We ran GGA-PBEsol on TaRhNi4 (F-43m) (+1.5% biaxial strain in the (001) plane, other dimensions held) and found that its density of electronic states g(E) within roughly 0.2 eV on either side of the Fermi level is 1.171 states/eV per atom and its mean biaxial stress (tension positive) is 8.323 GPa.